Computed values

crystal	space group	system	method	remark	calculated band gap [eV]	experiment
Ba₂LaNbO₆ (barium lanthanum niobium oxide)	C2/m, No. 12	(001) biaxial strain, ε = -2.4%	HSE06@PBE	-	4.92	-
intermetallic AlCo₂Ni	P2₁/m, No. 11	-	r²SCAN	-	0.00	-
Cs₆OBr₄	R3̄c, No. 167	-	HSE06+D3(BJ)	-	2.90	-
SnAs2P2I2	R3m	-	PBE+D3(BJ)	-	0.00	-
Rb₂AgSb (rubidium silver antimonide)	Cmcm, No. 63	(100) biaxial strain, ε = -0.8%	HSE06@PBE	-	1.81	-
K₃CrF₇ (potassium chromium fluoride)	P4/mbm, No. 127	-1.5% axial strain in the [100] direction	revPBE	doubtful: the gap is so narrow that the bands may be crossed or inverted	0.07	-
CdSn₂ZnO₄ (cadmium tin zinc oxide)	P4/nmm, No. 129	-	HSE06	-	1.58	-
NiPSe₃	R3, No. 146	(0001) biaxial strain, ε = +1.5%	r2SCAN+rVV10	-	1.24	unstrained NiPSe3 (C2/m): optical gap 1.2 eV
zinc-blende BP	F4̄3m, No. 216	-	GW (G0W0 from PBE)	-	1.87	band gap 2.0 eV (zinc blende)
LiLaSn₂O₆ (lithium lanthanum tin oxide)	Pmm2, No. 25	-	LAK	-	2.87	-
GeSiS₄	I4̄, No. 82	-	LAK	-	2.99	-
NdNaOS	P4/nmm, No. 129	-	PBEsol	-	0.00	-
WZrTiS₆ (tungsten zirconium titanium sulfide)	-	2D slab	HSE03	-	0.00	-
GeSi5	I-4m2	-	PBEsol	-	0.43	-
Ni₂PBr	P6̄m2, No. 187	-	HSE06	-	0.00	-
AlBNAs	P6̄m2, No. 187	at a pressure of 0.5 GPa	LDA (VWN)	-	0.00	-